First-principles data

- stannite-type ZnCu2GeS4, Fe substitutional on Cu (Fe_Cu), substituted fraction x = 1/10: HSE06 (remark: doubtful) computed largest energy gap near the Fermi level 0.946 eV [observed: undoped ZnCu2GeS4 (stannite, I-42m): band gap = 2.25 eV (300 K, direct)]
- Co3Cu5 in P2/m: HSE06 computed bandgap energy 0.00 eV
- W$_3$GeSi$_5$ in I4mm, (110) slab, 9.1 Å film: r2SCAN electron work function 4.35 eV
- HgZn$_7$S$_7$Te in Pm: r2SCAN cell parameter a 6.806 Å, unit cell dimension b 3.911 Å, cell parameter along the c axis 12.85 Å